First-principles data

crystal  case  theory  remark  result
otherwise clean Si(001)-2×1, with one Ge atom in the nearest like top site that isn't bonded to the site  reaction SiH2Cl* → SiHCl* + H* (decomposition of an adsorbed fragment; the group's H moves to a surface Si atom that is three or more bonds from its site, and its Si atom bonds to a surface Ge atom that is two bonds from its site) at the two atoms of one dimer (Si-SiH2Cl and Si-Cl), 2.36 nm² cell  transition-state theory on rev-vdW-DF2//r²SCAN+rVV10  r2SCAN+rVV10 missed its lab check on barriers; a bare dimer is flat rather than buckled in some state; a spin crossing wasn't calculated; a structure isn't fully relaxed  log10 of the rate constant of crossing the barrier in s⁻¹ (400 °C) 6.2; log10 of the rate constant of crossing the barrier in s⁻¹ (600 °C) 7.8; log10 of the rate constant of crossing the barrier in s⁻¹ (800 °C) 8.7; log10 of the rate constant of crossing the barrier in s⁻¹ (1000 °C) 9.4
α-quartz SiO2(10-10) with 7.6 vicinal silanols per nm²  etch step (*O)3Si(OH) + HF(g) + NH3(g) → (*O)2SiF(OH) + *OH + NH3(g) (HF breaking the Si-O back bond, with NH3 as the proton's relay), 1.31 nm² cell  transition-state theory on RPBE//r²SCAN+rVV10  r2SCAN+rVV10 missed its lab check on barriers; the products lie above the transition state  log10 of the rate constant of crossing the barrier in s⁻¹ (from the adsorbed state, 25 °C) -23.6; log10 of the rate constant of crossing the barrier in s⁻¹ (from the adsorbed state, 250 °C) -8.3; log10 of the rate constant of crossing the barrier in s⁻¹ (from the adsorbed state, 600 °C) -0.2
H-terminated Si(001)-(2×1) under +3.0% in-plane strain  reaction Si3H8(g) + H* → SiH3* + Si2H6(g) (exchange with a surface group; the molecule's Si atom gives one of its own H atoms to the leaving group, and takes the surface's) at a surface Si atom, 2.51 nm² cell  transition-state theory on HSE06-D3(BJ)//r²SCAN+rVV10  not checked against measurements  log10 of the rate constant of crossing the barrier in s⁻¹ (from the adsorbed state, 800 °C) 4.0; log10 of the rate constant of crossing the barrier in s⁻¹ (from the adsorbed state, 1000 °C) 5.4
clean (110) surface of AlAs  reaction N (adatom) + As (top layer) → N (top layer) + As (adatom) (an adatom's exchange into the top layer), 1.36 nm² cell  transition-state theory on RPBE//r²SCAN+rVV10  not checked against measurements; a lower path may exist  log10 of the rate constant of crossing the barrier in s⁻¹ (400 °C) 10.9; log10 of the rate constant of crossing the barrier in s⁻¹ (550 °C) 11.2; log10 of the rate constant of crossing the barrier in s⁻¹ (700 °C) 11.5